trigonal Nb6InS8 (P3, no. 143), S_i^{×} defect, 30-atom simulation cell; GGA-PBEsol; electronic DOS in a window of about ±0.4 eV centered on the Fermi energy 0.313 states/eV per atom
tetragonal ScPd5As (P4/mmm, no. 123); r²SCAN; electronic DOS in a window of about ±0.4 eV centered on the Fermi energy 0.241 states/eV per atom
beta-Ti3Au, Co_Au defect, doped with 12.5% cobalt; LDA; electronic DOS in a window of about ±0.4 eV centered on the Fermi energy 1.191 states/eV per atom
β1-Cu3Al, Li_Cu defect (next to 4 Al and 4 Cu), doped with 8.33% lithium; GGA-PBEsol (remark: doubtful); electronic DOS in a window of about ±0.4 eV centered on the Fermi energy 0.294 states/eV per atom
Ta3TiVC5 (R3m), Hf substituting for Ta (site 3 of 3), 1 in 12; TM (remark: doubtful: the cells may differ in a second way, such as a distortion that only some of them made, so their differences needn't come from the stated change); electronic DOS in a window of about ±0.4 eV centered on the Fermi energy 0.326 states/eV per atom
Pt2Si (I4/mmm), Co substituting for Pt, 1 in 16; r²SCAN+rVV10 (remark: doubtful: the cell's symmetry or starting geometry may have kept it from a lower structure); electronic DOS in a window of about ±0.4 eV centered on the Fermi energy 0.402 states/eV per atom
orthorhombic Sc4CSe3 (Cmmm, no. 65), Mo_Sc defect (12-fold site), 1/16 substitution; GGA-PBEsol; electronic DOS in a window of about ±0.4 eV centered on the Fermi energy 0.377 states/eV per atom
trigonal TaNbMo5P7 (P3m1, no. 156), v_Mo^{×} defect (site 2 of 5), 42-atom simulation cell; HSE; electronic DOS in a window of about ±0.4 eV centered on the Fermi energy 0.328 states/eV per atom